KCu$_{2}$H$_{3}$P$_{2}$O$_{8}$F$_{2}$ (C2/m, #12); HSE06; calculated minimum direct band gap: 4.28 eV